Calculated properties

formula  case  method  remark  change in oxygen K-edge X-ray absorption onset energy from that of the same atom without the defect [eV]  E_centroid(with defect) − E_centroid(without defect) for the same atom's O K-edge absorption [eV]
low-density non-crystalline InGaZnO4 (mass density 4.75 g/cm³)  O atom (neighbours Ga at 1.81 Å (which has 3 O), Ga at 1.91 Å (4 O), In at 2.22 Å (5 O); 3.14 Å from the defect) at an O vacancy (charge +2; the missing O was bonded to 1 In and 1 Ga; nearest metals In at 2.4 Å, Ga at 2.5 Å, In at 3.0 Å, Ga at 3.3 Å and Zn at 3.3 Å)  r²SCAN with a full core hole  such values missed their lab check; a learned potential made the glass; includes a lasting rearrangement of the glass  -0.41  -0.10